Compound, Space group, Method, Calculated band gap [eV]
MoReS3Te, "P3m1, trigonal", LAK, 0.0
Ag2Cu3PdSn2, Pm, LDA, 0.0